Computed values

Q: What does PBEsol ΔSCF on r2SCAN+rVV10 geometries give for a Cl atom (in BCl2; bonded to B; one of 2 alike) of reacted BCl3 (split into CH3BCl2 (with CH3 from the slab, with no bond to the surface) and Cl (on Si)) on α-cristobalite SiO2(101) surface with 2.4 OSi(CH3)3 and 2.4 OH groups per nm² (coverage 0.61 per nm²) (remark: not checked against measurements; one of several forms of this termination; other products may be lower)?
A: The ΔBE(Cl 2p3/2) vs. Cl bonded to B in BCl3(g) is -1.82 eV.

Task: estimate the HSE06 ΔSCF on r2SCAN+rVV10 geometries result for a Cl atom (in Cl2HHfO; bonded to Hf; accepting an H bond from O; Cl-Hf 2.46 Å) of the adsorbed product of the step O-HfCl3* + H2O → O-HfCl2(OH)* + HCl (earlier: HfCl4 binds at O-H and loses Cl as HCl) on surface-hydroxylated (0001) α-Al2O3 (areal density of bridging OH = 15.3 nm⁻²) (coverage 0.73 per nm²) (remark: not checked against measurements; the product may have lower forms).
Answer: ΔBE(Cl 2p3/2) vs. Cl bonded to Hf in HfCl4(g) -3.60 eV

Task: estimate the PBEsol ΔSCF on r2SCAN+rVV10 geometries result for a Cl atom (bonded to W) of intact adsorbed WCl5 on pristine Ru(0001) (coverage 0.99 per nm²) (remark: not checked against measurements; at best metastable, as a reacted form is lower; a charge-transfer final state, so the main line may lie higher).
Answer: Cl 2p3/2 binding energy shift relative to Cl bonded to H in gas-phase HCl (work function of the adsorbate-free surface added) -4.50 eV